crystal  space group  case  functional  total spin population on the Mg atoms [electrons]  total spin population on the Nb atoms [electrons]  total spin population on the O atoms [electrons]
MgO  Fm-3m  Nb on Mg's site, charge +2, spin 1/2, about D4h symmetry  r²SCAN on HSE06 geometries  0.02  0.75  0.23